Formula	Case	Theory	Remark	Length of the new silicon–fluorine bond in the reaction product [Å]	Length of the new oxygen–hydrogen bond in the reaction product [Å]
α-quartz SiO<sub>2</sub>(0001) surface with 9.7 F atoms/nm²	etch step (*O)2SiF2 + HF(g) + H2O(g) → (*O)SiF3 + *OH + H2O(g) (HF breaking the Si-O back bond, with H2O as the proton's relay), 1.44 nm² surface cell	r²SCAN+rVV10	a state may be no true minimum	1.57	0.96